Formula, Space group, Case, Theory, Result
TiTaMo2(010) slab, "Cmcm, #63", t_film = 8.9 Å, r2SCAN+SOC, density of states within about 0.2 eV of the Fermi level 1.040 states/eV per atom
ZrNi6Ge6, "P-31m, #162", "Al replacing Ge (Al_Ge) (site 2 of 3), substitution level 1/18", PET-OMAD-S (machine-learned potential), substitution energy -0.61 eV